DFT results

Calculations on a surface Cu atom (bonded to H and 9 Cu, and to Si of the adsorbate; 0.1 Å above the adsorbate-free surface's top heavy atom) beside reacted SiHCl3 (split into Cl2HSi (on Cu) and Cl (on Cu)) on pristine copper (111) substrate (coverage 1.14 per nm²) with r2SCAN+rVV10 (remark: other products may be lower) yield a bond length Cu-H of 1.71 Å, a shortest bond length Cu-Cu of 2.46 Å, a longest bond length Cu-Cu of 2.58 Å and a bond length Cu-Si (to the adsorbate) of 2.36 Å.